crystal	space group	case	theory	result
PbSiSb2	R3m	-	rev-vdW-DF2	density of states within about 0.2 eV of the Fermi level 0.299 states/eV per atom; mean Fermi velocity 5.112 10⁵ m/s
Ge2 Hf3	#127	-3% equibiaxial strain in (110)	PBEsol	density of states within about 0.2 eV of the Fermi level 0.651 states/eV per atom; energy relative to the unstrained cell 28.62 meV/atom; mean in-plane stress, positive in tension -8.590 GPa
Ag1 Os1 S3	#161	+2% equibiaxial strain in (0001)	WC	density of states within about 0.2 eV of the Fermi level 0.695 states/eV per atom; energy relative to the unstrained cell 4.786 meV/atom; mean in-plane stress, positive in tension 2.285 GPa
D022 TiAl$_{3}$	#139	-	LDA+SOC	density of states within about 0.2 eV of the Fermi level 0.453 states/eV per atom; mean Fermi velocity 4.479 10⁵ m/s
Ca1 Cr1 O6 Y2	#148	-	LDA	density of states within about 0.2 eV of the Fermi level 0.564 states/eV per atom; spin polarisation near the Fermi level 100 %; largest spin moment on one atom 1.865 μB
C1 Nb1 V1	#156	-	r²SCAN	density of states within about 0.2 eV of the Fermi level 0.403 states/eV per atom; mean Fermi velocity 2.630 10⁵ m/s
Al1 O6 V3	#146	uniaxial strain ε = +2.4% along [0001]	BLYP	density of states within about 0.2 eV of the Fermi level 0.645 states/eV per atom; spin polarisation near the Fermi level 99.93 %; largest spin moment on one atom 1.865 μB
Co1 Mn1 Pd1 Pt5	#25	-	PBEsol	density of states within about 0.2 eV of the Fermi level 1.229 states/eV per atom; spin polarisation near the Fermi level -2.95 %; largest spin moment on one atom 3.433 μB
O4 Sr2 W1	#139	at 6 GPa	r²SCAN+rVV10	density of states within about 0.2 eV of the Fermi level 0.285 states/eV per atom
C1 Cr1 Hf1 N1	#160	-	vdW-DF-cx	density of states within about 0.2 eV of the Fermi level 0.480 states/eV per atom; mean Fermi velocity 3.214 10⁵ m/s; spin polarisation near the Fermi level 54.30 %; largest spin moment on one atom 2.391 μB
Rh2 Sb1	#225	-	LDA	density of states within about 0.2 eV of the Fermi level 0.423 states/eV per atom; mean Fermi velocity 6.963 10⁵ m/s
Au1 Pd3 Sn2	#164	[1$\bar{1}$00] axis strained by +2%, remaining dimensions unchanged	PW91	density of states within about 0.2 eV of the Fermi level 0.331 states/eV per atom; energy relative to the unstrained cell 3.370 meV/atom; uniaxial stress, positive in tension 3.018 GPa